Calculated properties

## a-GaZnO (Ga:Zn = 1:5), O atom (bonded to 4 Zn; to 5 Zn without the defect; 2.60 Å from the defect) at an O vacancy holding one H (charge +1; as H on metal; the missing O was bonded to 1 Ga and 2 Zn; nearest metals Zn at 1.7 Å, Zn at 1.9 Å, Ga at 2.4 Å, Zn at 2.8 Å and Zn at 2.8 Å)
r²SCAN results
remark: not checked against measurements; a learned potential made the glass; without the cell's charged background, about 0.2 eV higher per unit of positive charge; with the core hole its sign may differ
initial-state O 1s binding energy relative to the average for oxygen in the defect-free film: 0.38 eV
initial-state O 1s core-level binding energy shift relative to the same atom in the defect-free structure: 0.20 eV

## a-InGaZnO (In:Ga:Zn = 10:1:1), O atom (neighbours Ga at 1.81 Å (which has 4 O), Zn at 1.88 Å (4 O), In at 2.15 Å (5 O); 3.6 Å from the defect) at an O vacancy (charge 0; the missing O was bonded to 2 In and 1 Ga; nearest metals In at 1.7 Å, Ga at 1.8 Å, In at 2.6 Å, Zn at 3.7 Å and Ga at 3.8 Å)
r2SCAN ΔSCF results
remark: not checked against measurements; a learned potential made the glass
O 1s binding energy relative to the average for oxygen in the defect-free film: 0.33 eV

## HfO2(-111) (monoclinic, fluorinated, F coverage 18.3 nm⁻²), surface Hf atom (bonded to 4 F and 4 O; 2.2 Å below the adsorbate-free surface's top heavy atom) beside intact adsorbed SiH2(NHtBu)2, coverage 0.76 per nm²
r2SCAN ΔSCF on r2SCAN+rVV10 geometries results
remark: its lab check passed, but had no case like this; the surface is metastable, as it has a lower form; a bond of the surface opens; less sure for a transition metal in a compound
initial-state Hf 4f7/2 chemical shift referenced to the substrate signal: 0.67 eV

## cobalt metal (Co) [Fm-3m], A-type step on the (111) surface, unreconstructed, one layer high, from the vicinal (335) surface with terraces 7.8 Å wide
GGA-PBEsol results
reduction in step energy per period due to relaxation: 29 meV
number of extra broken bonds per step period relative to the terraces (2.94 Å cutoff): 2
periodicity L along the step direction: 2.45 Å
step height h: 2.00 Å

## a-InGaO (In:Ga = 1:2), Ga atom (bonded to 5 O; 3.97 Å from the defect) at an O vacancy (charge +2; the missing O was bonded to 3 Ga; nearest metals Ga at 1.8 Å, Ga at 2.1 Å, Ga at 2.8 Å, In at 3.1 Å and Ga at 3.5 Å)
r²SCAN results
remark: such values missed their lab check; a learned potential made the glass
⁷¹Ga quadrupolar coupling constant C_Q: -24.3 MHz
electric field gradient asymmetry parameter: 0.53

## gaseous WF3(OH), name: trifluoro(hydroxo)tungsten
binary-encounter-Bethe (BEB) theory on G0W0 levels//ωB97X-D3(BJ) results
remark: not checked against measurements
total ionisation cross section σ_ion for 70 eV electrons: 9.80 Å²
total ionisation cross section σ_ion for 100 eV electrons: 10.2 Å²
total ionisation cross section σ_ion for 200 eV electrons: 9.02 Å²
total ionisation cross section σ_ion for 500 eV electrons: 5.81 Å²
total ionisation cross section σ_ion for 1000 eV electrons: 3.66 Å²

## ordered Hf0.5Zr0.5O2 [Pc], Ta_Hf–H_i complex, net spin 1 μB at charge -1 and 0 μB at charge -2, in a metastable form at charge -1
r²SCAN results
remark: such energies were too low in their lab check
vertical electron photoionization energy of the defect in charge state -2: 1.65 eV

## amorphous In-Ga oxide (In:Ga = 1:5), O atom (of a hydroxyl; neighbours Ga at 1.94 Å (which has 5 O), Ga at 2.02 Å (5 O); H at 0.974 Å; 0.97 Å from the defect) at interstitial H (charge +1; as a hydroxyl; nearest metals Ga at 2.4 Å, Ga at 2.5 Å, Ga at 2.9 Å, In at 3.0 Å and Ga at 3.1 Å), 1 eV broadening, energy scale calibrated to ZnO's measured peak
LAK with a full core hole on r2SCAN geometries results
remark: such values missed their lab check; a learned potential made the glass; includes a lasting rearrangement of the glass
oxygen K-edge XAS onset (0.25 Mb cross-section threshold): 533.91 eV
center of gravity of the O K-edge absorption from 528 to 548 eV: 539.58 eV
1st peak energy in O K-XANES (of 3 peaks): 535.9 eV
energy of the 2nd of 3 maxima in the oxygen K-edge X-ray absorption spectrum: 538.8 eV
position of the 3rd of 3 oxygen K-edge X-ray absorption peaks: 543.5 eV

## elemental silicon-I, Pt_Si–Si_i complex, net spin 1 μB at charge +1 and 0 μB at charge 0
HSE results
remark: it has rearranged away from the named sites
mass-weighted atomic displacement between the relaxed +1 and 0 charge states: 1.20 amu^½ Å
maximum displacement of any atom between the q = +1 and q = 0 geometries: 0.09 Å

## a-InGaZnO4 at a low density of 5.53 g/cm³, Ga atom (neighbours O at 1.83, 1.84 and 1.86 Å; H at 1.66 Å; nearest metal In at 3.02 Å; 1.66 Å from the defect) at an O vacancy holding one H (charge 0; as H on metal; the missing O was bonded to 2 In, 1 Ga and 1 Zn; nearest metals Ga at 1.8 Å, In at 2.0 Å, In at 2.5 Å, Zn at 2.6 Å and In at 3.2 Å)
HSE06 on r2SCAN geometries results
remark: a learned potential made the glass; this form is never the stable one in HSE06
s contribution to the local spin moment in the PAW sphere: 0.011 electrons
spin-up minus spin-down p occupancy of the atom's PAW sphere: 0.019 electrons
atomic d spin population ρd within the PAW radius: 0.005 electrons

## atomic N on the Si-terminated tetragonal WSi2(112) surface, the most weakly bound atom of an adsorbed layer of 4.8 N atoms/nm² (4 per cell), with the others left on the surface, most stable site
rev-vdW-DF2 results
wavenumber ν̃ of the lowest of three localised nitrogen vibrations in a static lattice: 408 cm^-1
middle of the three vibrational frequencies of N (host atoms fixed): 484 cm^-1
N vibrational frequency (highest of three modes, frozen lattice): 889 cm^-1

## TaC [Fm-3m], P trapped at a vacancy of C, P next to 6 Ta
r²SCAN results
remark: rough, from a coarse k-mesh
relaxation volume: 10.2 Å3

## hexagonal lanthanum sesquioxide, Ge_La–N_O complex, in its lowest form at each charge
HSE results
remark: not checked against measurements
defect relaxation volume for q = 0: 0.0 Å3
slope of the defect formation energy versus biaxial strain in the (001) plane (tensile positive) for charge state 0: 158 meV/%
strain derivative of the defect formation energy under uniaxial tension along [100], charge state 0: 27 meV/%

## sulfur substituting for copper at the (211) twin boundary in θ-CuAl2, one solute atom per 0.74 nm²
RPBE results
remark: not checked against measurements; the solute relaxes over 1 Å off that site
segregation energy from its most stable form, off the lattice sites beside an empty Cu site, in bulk CuAl2 (negative if bound) (most stable site): -0.46 eV

## orthorhombic Hf0.5Zr0.5O2(100) on amorphous SiO2, Hf atom (bonded to 2 F at 1.92 to 2.14 Å and 4 O at 1.95 to 2.25 Å; bonded to the added F; 0.9 Å into the orthorhombic Hf0.5Zr0.5O2 from the interface) at an O vacancy with added 2 F (charge 0; at the interface) in a stack
PBEsol ΔSCF on HSE06 geometries results
remark: atoms' shifts narrowly missed their lab check; one small model of the interface; the alloy is an ordered stand-in; the frozen core made Hf's shifts 21% too large in test molecules
ΔEB(Hf 4f) relative to the mean defect-free o-Hf0.5Zr0.5O2 line: -0.14 eV
ground-state part of the Hf 4f core-level binding-energy shift vs. the average line in pristine orthorhombic Hf0.5Zr0.5O2: -0.50 eV
final-state relaxation contribution to the Hf 4f binding energy shift relative to the average for atoms inside pristine orthorhombic Hf0.5Zr0.5O2: 0.36 eV

## amorphous In-Ga-Zn oxide (In:Ga:Zn = 3:1:1), O atom (bonded to 1 In, 1 Ga and 1 Zn at 1.89 to 2.01 Å), defect-free, quenched sample 5
r²SCAN results
remark: such values missed their lab check; a learned potential made the glass
¹⁷O quadrupolar coupling constant C_Q: -5.19 MHz
electric field gradient asymmetry parameter: 0.82

## reaction Al(CH2CHCH2)(N(CH3)2)2* → Al(CH2CHCH2)(N(CH3)2)* + N(CH3)2* on Al-terminated Ni2Al3(10-11)
RPBE//rev-vdW-DF2 results
remark: this method puts whole depositions too far uphill
reaction energy E_rxn, non-interacting separate adsorbates: -0.97 eV

## one Zr atom on an ideal, vacancy-free GaSe ML membrane (freestanding), where it lands
r2SCAN+rVV10 results
remark: the atom pulls one of the sheet's from its place
net Bader charge of Zr: 1.75 e
Hirshfeld-partitioned spin magnetization on Zr: 0.00 Bohr magnetons
total spin moment M_tot: 0.0 Bohr magnetons
shortest zirconium–selenium distance: 2.50 Å
shortest zirconium–gallium distance: 2.65 Å

## hydroxylated anatase TiO2(001), with 4.7 terminal OH per nm², C atom (bonded to 3 H and C; 2.1 Å above the adsorbate-free surface's top heavy atom) of intact adsorbed iPrOH, coverage 0.78 per nm²
r2SCAN ΔSCF on r2SCAN+rVV10 geometries results
remark: not checked against measurements; the real surface's full reconstruction is left out
core-level C 1s binding-energy shift (relative to C bonded to 3 H and C in gaseous iPrOH, 1.52 Å from its heavy neighbour): -0.06 eV
initial-state part of the C 1s shift (relative to C bonded to 3 H and C in gaseous iPrOH, 1.52 Å from its heavy neighbour): 1.06 eV
final-state (screening) part of the C 1s shift (relative to C bonded to 3 H and C in gaseous iPrOH, 1.52 Å from its heavy neighbour): -1.12 eV

## isolated Au adatom at the B-type step (triangular microfacet) on Ir(111)
RPBE results
remark: the same calculation in r2SCAN+rVV10 missed its lab check on barriers
migration barrier on the upper terrace, by hopping: 0.136 eV
Ea for hopping along the step foot: 0.354 eV
E_hop for descent over the step (from the upper edge): 0.189 eV
Ehrlich-Schwoebel (ES) barrier, hopping mechanism, as descent saddle minus terrace saddle: -0.115 eV

## chlorinated α-Al2O3(0001), with 5.1 terminal Cl and 5.1 bridging OH per nm², Zn atom (in C2H5Zn; bonded to C, and to 2 O of the surface) of the adsorbed product of the step O-H* + ZnEt2 → O-ZnEt* + C2H6, coverage 0.73 per nm²
r2SCAN+rVV10 results
remark: the product may have lower forms
d(Zn–C): 1.94 Å
distance from Zn to the nearest surface O atom: 2.14 Å
maximum Zn–O bond distance to the substrate: 2.22 Å
z − z(top heavy atom of the adsorbate-free surface): -1.1 Å

## α-cristobalite SiO2(101) with a single-silanol density of 4.9 nm⁻², band of the Si-O stretch of OH bonded to Si (mixed with the motion of the slab's own bonds; the lower in wavenumber of 2 such; one mode per cell) at the reacting site after the step O-SiMe3* + ZrCl4 → O-ZrCl3* + SiMe3Cl (earlier: SiMe3(NMe2) binds at O-H and loses NMe2 as HNMe2), 1.6 nm² cell
rev-vdW-DF2 results
remark: such values missed their lab check in r2SCAN+rVV10; the product may have lower forms
vibrational frequency in the harmonic approximation: 904 cm^-1

## thermal MoSi2 ALD cycle Mo(C6H6)2/purge/SiH2I2/purge on Si-terminated hex-MoSi2(10-11), doses: 10 Pa for 2 s then 100 Pa for 10 s, with 5 s purges
a mean-field microkinetic model on rev-vdW-DF2 (worse than guessing on published processes) results
remark: this model missed its lab check; the model has no sink for the precursor's carbon, so any that stays limits growth; some by-products' volatility is assumed; saturation is unsure, as dense layers rebuild the surface; no growth of MoSi2, with solid SiC favoured; that may be false, as this functional puts deposition too far uphill; the lack of growth may be false, as a ligand can't leave in the model
net per-cycle Mo growth at 200 °C: 0.00 atoms/nm²
net per-cycle Si growth at 200 °C: 0.00 atoms/nm²

## zincite (zinc monoxide), Cr_Zn center, charge +1, 3 unpaired electrons
r²SCAN results
on-site force constant of Cr along the softest direction: 18.0 eV/Å²
Cr self-force constant in the principal direction of intermediate stiffness: 18.5 eV/Å²
on-site force constant of Cr along the stiffest direction: 21.7 eV/Å²